First-principles data

Q: What does DFT-LDA give for tetragonal Sr2Fe2OSe2F2 (space group I4/mmm, No. 139) (no spin) (remark: doubtful: it includes the strain energy of another functional's geometry)?
A: The ΔE relative to the FM-initialized calculation is 437.6 meV per Fe atom.

Q: What does HSE06 hybrid DFT give for cubic FeZn6 (space group Fm-3m, No. 225) (no spin) (remark: doubtful: it includes the strain energy of another functional's geometry)?
A: The ΔE relative to the FM-initialized calculation is 1173 meV per Fe atom.

Task: estimate the MS-PBEl result for rhombohedral Fe3Zn (space group R-3m, No. 166) (no spin) (remark: doubtful: it includes the strain energy of another functional's geometry).
Answer: ΔE relative to the FM-initialized calculation 376.6 meV per Fe atom

Task: estimate the mBEEF result for Fe3Au8 (space group C2/m) (no spin) (remark: doubtful: it includes the strain energy of another functional's geometry).
Answer: ΔE relative to the FM-initialized calculation 1729 meV per Fe atom

Q: What does HSE06 hybrid DFT give for tetragonal Fe4PdPtB4 (space group P4/m, No. 83) (no spin) (remark: doubtful: it includes the strain energy of another functional's geometry)?
A: The ΔE relative to the FM-initialized calculation is 1469 meV per Fe atom.

Q: What does mBEEF give for tetragonal Ta3Nb4Fe (space group P4/mmm, No. 123) (spins alternating (110) planes) (remark: doubtful: it includes the strain energy of another functional's geometry)?
A: The ΔE relative to the FM-initialized calculation is 121.3 meV per Fe atom.

Q: What does HSE06 hybrid DFT give for Fe2Pt5Zn (space group I4/mmm) (no spin) (remark: doubtful: it includes the strain energy of another functional's geometry)?
A: The ΔE relative to the FM-initialized calculation is 2674 meV per Fe atom.

Task: estimate the HSE06 hybrid DFT result for tetragonal Fe5Pb (space group P4/mmm, No. 123) (spins alternating (110) planes) (remark: doubtful: it includes the strain energy of another functional's geometry).
Answer: ΔE relative to the FM-initialized calculation 437.4 meV per Fe atom

Q: What does DFT-LDA give for monoclinic Fe3Si4 (space group C2/m, No. 12) (no spin) (remark: doubtful: it includes the strain energy of another functional's geometry)?
A: The ΔE relative to the FM-initialized calculation is -87.33 meV per Fe atom.

Task: estimate the r²SCAN+rVV10 result for triclinic FeS6F2 (space group P-1, No. 2) (no spin).
Answer: ΔE relative to the FM-initialized calculation 1687 meV per Fe atom

Q: What does BLYP give for tetragonal YbFe2Ge2 (space group I4/mmm, No. 139) (spins alternating (110) planes) (remark: doubtful: it includes the strain energy of another functional's geometry)?
A: The ΔE relative to the FM-initialized calculation is -7.69 meV per Fe atom.

Q: What does mBEEF give for cubic Fe3Ge (space group Fm-3m, No. 225) (no spin)?
A: The ΔE relative to the FM-initialized calculation is 560.1 meV per Fe atom.

Task: estimate the vdW-DF-cx result for Cd3Y4Fe2 (space group P2/m) (spins alternating (010) planes) (remark: doubtful: it includes the strain energy of another functional's geometry).
Answer: ΔE relative to the FM-initialized calculation 50.81 meV per Fe atom

Q: What does HISS give for CsFeI3 (space group P63/mmc) (no spin) (remark: doubtful: it includes the strain energy of another functional's geometry)?
A: The ΔE relative to the FM-initialized calculation is 1986 meV per Fe atom.

Q: What does optB88-vdW give for orthorhombic La2Fe4AsPN2 (space group Amm2, No. 38) (no spin) (remark: doubtful: it includes the strain energy of another functional's geometry)?
A: The ΔE relative to the FM-initialized calculation is 2.28 meV per Fe atom.

Task: estimate the WC result for orthorhombic Sc3FeO6 (space group Cmc21, No. 36) (spins alternating (001) planes) (remark: doubtful: it includes the strain energy of another functional's geometry).
Answer: ΔE relative to the FM-initialized calculation -26.70 meV per Fe atom